Calculated properties

At the r2SCAN+U+rVV10 level, rhombohedral F2 Tl1 V1 [R-3m] shows a volume of 18.6 Å³ per atom.
At the r2SCAN+rVV10 level, monoclinic C7H13N3O3 [P2_1] shows a stiffness coefficient c11 of 28.2 GPa, a stiffness coefficient c12 of 4.8 GPa, a stiffness coefficient c13 of 11.1 GPa, a stiffness coefficient c22 of 22.7 GPa, a stiffness coefficient c23 of 7.8 GPa and a stiffness coefficient c33 of 43.0 GPa.
At the r2SCAN level, monoclinic Pd5 Pt2 Zn2 [Cc] shows a calculated band gap including spin-orbit coupling of 0.00 eV.
At the HSE06 level, orthorhombic O1 Rb1 Zn1 [Immm] shows a calculated direct gap Eg^dir of 1.86 eV and a calculated band gap including spin-orbit coupling of 1.86 eV.
At the r2SCAN level, tetragonal Cr1 Ir3 Ti4 [P4/mmm] shows a real part ε1 of the complex permittivity for 633 nm light of 6.1 and an optical dielectric constant (imaginary part, 633 nm) of 24.
According to r2SCAN+rVV10, rhombohedral As3 Sb1 [R3m] has an average Bader volume of Sb of 25.7 Å^3 and an average Bader volume of As of 23.2 Å^3.
At the r2SCAN level, tetragonal Ga1 Rh2 Zn1 [P4/mmm] shows an unscreened intraband plasma energy of 6.03 eV, a smallest principal Drude plasma energy ħω_p of 5.98 eV, an energy of the lowest plasmon mode of 19.06 eV, an αs (opaque sample) of 43 %, a luminous transmittance T_lum for a 10 nm thin film of 26 % and a spectral extent of optical hyperbolicity of 0.00 eV.
At the r2SCAN level, Cr3Si-type Mo3Pt shows a 400–700 nm absorption cross section per volume of a sphere in water in the small-particle limit of 8.0 μm²/μm³ and a 700–1350 nm absorption cross section per volume of a sphere in water in the small-particle limit of 2.8 μm²/μm³.
At the r2SCAN level, tetragonal Ag1 Au3 Ba2 In4 [P-4m2] shows a 400–700 nm absorption cross section per volume of a sphere in water in the small-particle limit of 27 μm²/μm³ and a 700–1350 nm absorption cross section per volume of a sphere in water in the small-particle limit of 5.0 μm²/μm³.
According to r2SCAN, BaFeN3 [Pmc21] has a calculated bandgap energy of 0.64 eV.
At the r2SCAN level, tetragonal C1 N1 O2 Y4 [I4/mmm] shows an EFG Vzz (C) of 0.03 ×10²¹ V/m², an EFG Vzz (O) of -1.48 ×10²¹ V/m², an asymmetry parameter η of the O EFG tensor of 0.00, a magnitude of the O quadrupole coupling constant of 0.917 MHz, a position of the highest-frequency peak in the oxygen NQR spectrum of 0.275 MHz and an EFG Vzz (N) of 0.73 ×10²¹ V/m².
According to r2SCAN, triclinic Ca2Nb2O7 (calcium pyroniobate) [P-1] has a per-atom electron population of the occupied Nb(4d) states of 2.6, an occupied Nb 4d band center relative to the valence band maximum of -2.97 eV, a per-atom electron population of the occupied O(2p) states of 5.0 and an occupied O 2p band center relative to the valence band maximum of -1.73 eV.
According to r2SCAN, tetragonal Ca2 In1 Pd1 [P4/mmm] (remark: metallic, and in good metals electrons carry most of the heat) has a bulk-to-shear modulus ratio of 2.25, a speed of longitudinal sound waves of 3.86 km/s, a shear sound velocity of 2.04 km/s, a Debye velocity of 2.28 km/s, a Debye temperature θD of 233 K and a minimum phonon thermal conductivity of 0.52 W m-1 K-1.
At the r2SCAN shifted to the HSE06 gap level, rhombohedral N8 Pa3 Rb3 U1 [R-3m] shows an E_onset (direct absorption, α = 1/μm) of 3.46 eV, a calculated E_onset − Eg of 0.39 eV, an E_onset (direct absorption, α = 10/μm) of 3.79 eV, a 589 nm absorption coefficient due to k-conserving transitions of 0.00 per μm and an ideal PCE at 0.5 μm absorber thickness (direct transitions only) of 1.5 %.
At the r2SCAN level, orthorhombic Al3 Au2 Ni1 Sc1 Zr2 [Amm2] shows a 400–700 nm absorption cross section per volume of a sphere in water in the small-particle limit of 15 μm²/μm³ and a 700–1350 nm absorption cross section per volume of a sphere in water in the small-particle limit of 5.2 μm²/μm³.
According to r2SCAN+rVV10, Ba7Bi2AsO2 [I4/mmm] has an unscreened intraband plasma energy of 1.85 eV, a smallest principal Drude plasma energy ħω_p of 1.19 eV, an energy of the lowest plasmon mode of 0.96 eV, an extent of the optically clear region above the plasmon energy of 0.00 eV, an αs (opaque sample) of 70 % and a luminous transmittance T_lum for a 10 nm thin film of 49 %.
At the r2SCAN level, hexagonal K6 O4 Sr1 [P6_3mc] shows a calculated direct gap Eg^dir of 2.50 eV.
According to r2SCAN, tetragonal Fe1 Ir4 Ti5 [P4/mmm] has a D(EF) with spin-orbit interaction of 0.76 per eV per atom and a spin-orbit-corrected cohesive energy E_coh of 6.14 eV per atom.
According to r2SCAN+rVV10, Tl3(SeO4)2 [R-3m] has a D(EF) with spin-orbit interaction of 0.19 per eV per atom.
According to r2SCAN, monoclinic K2 Mn1 S4 Zn2 [C2/m] has a DOS effective mass md* of the conduction band of 2.4 m0, an electron effective density of states (Nc) at 300 K of 9.6e+19 per cm³, a separation between the lowest conduction band and the next one of the same spin of 0.10 eV, an effective mass of a hole (m*h) of 1.1 m0, a density of states effective mass of holes of 3.9 m0 and a Nv at 300 K of 1.9e+20 per cm³.
At the r2SCAN+rVV10 level, monoclinic Hf1 K2 Sc2 Te6 [C2/m] shows a mean Bader charge on potassium atoms of 0.80 e, a mean Bader charge on scandium atoms of 1.70 e, a mean Bader charge on hafnium atoms of 1.90 e and a mean Bader charge on tellurium atoms of -1.15 e.
According to GW (G₀W₀@r2SCAN), orthorhombic I1 N1 Zn2 [Pnma] has a calculated bandgap energy of 3.32 eV.
At the r2SCAN level, 8H perovskite NaBa4Ru3O12 shows an elastic shear modulus of 53.1 GPa, a Young's modulus (Y) of 136 GPa, a Poisson's coefficient ν of 0.28, a density ρ of 6.31 g/cm3, a bulk modulus of 102 GPa and a universal anisotropy index A^U of 0.12.
At the r2SCAN+rVV10 level, As3Se4 [C2/m] shows a per-atom electron population of the occupied As(4s) states of 1.9, a normalized first moment of the occupied As 4s projected density of states about EF of -10.99 eV, a per-atom electron population of the occupied As(4p) states of 2.8, a per-atom electron population of the occupied Se(4p) states of 4.2 and a normalized first moment of the occupied Se 4p projected density of states about EF of -3.76 eV.